CuCo2S4 [Fd-3m], P substituting for S, 12.5% P
functional: MS2
density of states within about 0.4 eV of the Fermi energy: 0.412 states/eV per atom

SrAl2Si2 [P-3m1]
functional: DFT (PBE)
density of states within about 0.4 eV of the Fermi energy: 0.145 states/eV per atom

trigonal ordered ZrS0.5Se0.5Te [P3m1, No. 156]
functional: DFT-LDA
density of states within about 0.4 eV of the Fermi energy: 0.472 states/eV per atom

NbWTe4 [P-6m2], neutral W-on-Te antisite (next to 3 W), 24-atom cell
functional: rev-vdW-DF2
density of states within about 0.4 eV of the Fermi energy: 0.602 states/eV per atom

hexagonal ordered Ta0.5Nb0.5N [P-6m2, No. 187]
functional: DFT-LDA
density of states within about 0.4 eV of the Fermi energy: 0.193 states/eV per atom

WTiTe4, sheet
functional: DFT (PBEsol)
density of states within about 0.4 eV of the Fermi energy: 0.767 states/eV per atom

Nb2SnWS4Se4 [Pmm2]
functional: DFT (r2SCAN)
density of states within about 0.4 eV of the Fermi energy: 0.409 states/eV per atom

orthorhombic Ag2AuIr [Pmm2, No. 25], neutral Ir vacancy, 32-atom simulation cell
functional: DFT-LDA
density of states within about 0.4 eV of the Fermi energy: 0.662 states/eV per atom

ReMo2S5Se, atomically thin sheet
functional: DFT-LDA
remark: doubtful
density of states within about 0.4 eV of the Fermi energy: 0.374 states/eV per atom

orthorhombic NbTiSi4 [Amm2, No. 38], neutral Si vacancy (site 1 of 4), 30-atom simulation cell
functional: DFT (PBEsol)
density of states within about 0.4 eV of the Fermi energy: 0.319 states/eV per atom

CuSnO2 [P4/nmm], Li substituting for Cu, 25% Li
functional: DFT (r2SCAN)
density of states within about 0.4 eV of the Fermi energy: 0.242 states/eV per atom

hexagonal divanadium nitride, neutral B interstitial, 27-atom simulation cell
functional: DFT (PBEsol)
density of states within about 0.4 eV of the Fermi energy: 0.634 states/eV per atom

trigonal SnSi2Ge3 [P3m1, No. 156], neutral Ge antisite on the Sn site, 24-atom simulation cell
functional: DFT (PBE)
density of states within about 0.4 eV of the Fermi energy: 0.074 states/eV per atom

WSTe [P3m1]
functional: PBE+D3(BJ)
density of states within about 0.4 eV of the Fermi energy: 0.070 states/eV per atom

monoclinic ordered Hf0.25Zr0.25Ti0.5Si2 [Cm, No. 8]
functional: DFT-LDA
density of states within about 0.4 eV of the Fermi energy: 0.273 states/eV per atom

tetragonal HfTiCN [I-4m2, No. 119], neutral N vacancy (next to 4 Hf and 2 Ti), 32-atom simulation cell
functional: AM05
density of states within about 0.4 eV of the Fermi energy: 0.299 states/eV per atom

hexagonal InCdSc6 [P-6m2, No. 187], W incorporated on the Sc sublattice (site 2 of 2), 1 in every 18 substituted
functional: DFT (PBE)
remark: doubtful: the average over energy may be far from the value at the Fermi level itself, and can even change the other way
density of states within about 0.4 eV of the Fermi energy: 1.211 states/eV per atom

monoclinic ordered Ta0.375Nb0.625N [Pm, No. 6]
functional: DFT (r2SCAN)
density of states within about 0.4 eV of the Fermi energy: 0.163 states/eV per atom

trigonal MoTaCN [P3m1, No. 156]
functional: AM05
density of states within about 0.4 eV of the Fermi energy: 0.316 states/eV per atom

AlB2-type zirconium diboride, Cl incorporated on the B sublattice, 1 in every 16 substituted
functional: DFT (PBE)
density of states within about 0.4 eV of the Fermi energy: 0.269 states/eV per atom

rhombohedral ordered In0.5Ga0.5As0.5Sb0.5 [R3m, No. 160], neutral native Sb interstitial, 28-atom simulation cell
functional: DFT (PBE)
density of states within about 0.4 eV of the Fermi energy: 0.147 states/eV per atom

monoclinic WHfO5 [Pm, No. 6], N incorporated on the O sublattice (site 3 of 5), ε_biaxial = +2%, strain plane (100) in the ordered-cell basis, N doping level 20%
functional: DFT (PBE)
remark: doubtful
density of states within about 0.4 eV of the Fermi energy: 0.517 states/eV per atom

WC-type niobium nitride, neutral H interstitial, 36-atom simulation cell
functional: PW91
density of states within about 0.4 eV of the Fermi energy: 0.098 states/eV per atom

monoclinic Al6MoTi [C2/m, No. 12]
functional: DFT (PBE)
density of states within about 0.4 eV of the Fermi energy: 0.300 states/eV per atom